First-principles data

- Ba2PaScAs4 (space group P2/m): r2SCAN+rVV10 hole mass along an axis tilted 10° from [101] 0.20 m₀, mh* along b 0.46 m₀, hole mass along an axis tilted 5° from [10−1] 1.5 m₀
- VNi2Pt2 (space group C2/c): DFT-r2SCAN N(EF) including spin-orbit coupling 0.99 per eV per atom, cohesive energy per atom with spin-orbit coupling (SOC) 5.13 eV per atom